Calculated properties

Formula & Space group & Method & E_f [eV/atom] & measured \\
\hline
sulvanite-type Cu3NbTe4 & P-43m, cubic & r²SCANh & -0.41 & - \\
Rh2HfSi & P63/mmc, hexagonal & DFT (PBE) & -0.89 & - \\
Sr2TiIrO6 & C2/m, monoclinic & r2SCAN meta-GGA & -2.66 & - \\
CsBiFeI7 & R3m & DFT (PBE) & -0.58 & - \\
vacancy-ordered double perovskite cesium hexabromohafnate & Fm-3m, cubic & HSEsol & -1.86 & formation enthalpy -1793 kJ/mol (298 K) \\
fct CoPt & - & r²SCAN+rVV10 & -0.13 & - \\
ZrRhZn2 & Fm-3m & r2SCAN meta-GGA & -0.47 & - \\
La2Be3N2 & Cmmm, orthorhombic & r2SCAN meta-GGA & -0.88 & - \\
HgB2O3F2 & Cmc21, orthorhombic & r²SCAN+rVV10 & -2.24 & - \\
potassium manganate(VI) (K2MnO4) & C2/m, monoclinic & r²SCAN+U & -1.67 & K2MnO4 (orthorhombic, Pnma): formation enthalpy -1180 kJ/mol \\
DyMg8 & I4/mmm & DFT (PBE) & -0.03 & - \\
TlAgHgTeSe & Pnma & r2SCAN meta-GGA & -0.24 & - \\
CoMoCl6 & C2, monoclinic & r²SCAN+U & -1.06 & - \\
Li2Mg2HfO5 & C2/m, monoclinic & r2SCAN meta-GGA & -2.96 & - \\
K2CrP2 & Ibam, orthorhombic & r2SCAN meta-GGA & -0.50 & - \\
Ra3Ho4O9 & R32, rhombohedral & r2SCAN meta-GGA & -3.44 & - \\
HgF2 & I-4m2 & r2SCAN meta-GGA & -1.44 & HgF2 (Fm-3m): formation enthalpy -422.58 kJ/mol (298 K) \\
BeSiO3 & Pbcm, orthorhombic & HSE06 hybrid DFT & -2.89 & - \\
Ag4P2O7 & P1, triclinic & r2SCAN meta-GGA & -1.40 & Ag4P2O7 (phase not stated): formation enthalpy -453 kcal/mol (298 K) \\
Os2IrHg2Zn & P4/mmm, tetragonal & r2SCAN meta-GGA & 0.75 & - \\
YTiGe & P4/nmm & r2SCAN meta-GGA & -0.81 & - \\
ZnMnO2 & R-3m, rhombohedral & r2SCAN meta-GGA & -1.69 & - \\
RbCaSb & P4/nmm, tetragonal & r²SCANh & -1.03 & - \\
aluminum triiodide (AlI3) & C2/m, monoclinic & r²SCAN+D4 & -0.72 & AlI3 (P21/c): formation enthalpy -74 kcal/mol (298 K) \\
ScMgGa & P63/mmc, hexagonal & r2SCAN meta-GGA & -0.43 & - \\
Nb3B8 & Fmmm, orthorhombic & DFT (PBE) & -0.56 & - \\
CuVO3 & Im-3, cubic & r2SCAN meta-GGA & -1.84 & - \\
TlLu3Sc4O12 & Pm & HSE06 hybrid DFT & -3.27 & - \\
UNpCl8 & I-4, tetragonal & r²SCAN+U & -2.11 & - \\
Ca3O(CN2)2 & P-3m1, trigonal & r2SCAN meta-GGA & -1.44 & - \\
yavapaiite-type BaZr(PO4)2 & - & HSE06 hybrid DFT & -2.99 & - \\
HgZnO2 & I-4m2 & r2SCAN meta-GGA & -0.90 & - \\